First-principles data

Compound & Symmetry & Case & Functional & Remark & Result \\
\hline
Cs3BP2 & C2/c & (110) surface, 19.8 Å film & LDA & doubtful: it includes the strain energy of another functional's geometry & surface energy 0.28 J/m² \\
orthorhombic NbTe$_3$ & Cmcm & free-standing 2D crystal, 2-layer slab & LDA & - & density of states within about 0.2 eV of the Fermi level 0.450 states/eV per atom \\
orthorhombic Nb$_2$VRu$_6$Zn$_3$ & Immm & - & HSE03 & - & volume 14.0 Å³ per atom \\
hexagonal Ti$_2$Sn & P6$_3$/mmc & Nb atom occupying a Ti lattice site (14-fold site), substitution level 1/24 & PBEsol & - & density of states within about 0.4 eV of the Fermi level 0.900 states/eV per atom \\